Computed values

- CaCo2GeSi (103) (I4mm), terminated by Co over Si: r²SCAN work function 3.89 eV
- N2ScY (10-17) (R-3m), terminated by half a plane of Sc over N: r²SCAN E_surf 1.77 J/m²
- IrNdSi (110) (P2_13), terminated by IrNdSi over Ir: r²SCAN work function 3.89 eV
- Aurivillius-phase Bi2O9W2 (Pbcn), vacancy on the bismuth sublattice: HSE06 (remark: further charges may be stable) ε(+3/+2) − E_v 0.74 eV, E_c − ε(+3/+2) 2.83 eV, ε(+2/+1) − E_v 0.92 eV, E_c − ε(+2/+1) 2.65 eV, ε(+1/−3) − E_v 1.38 eV, E_c − ε(+1/−3) 2.19 eV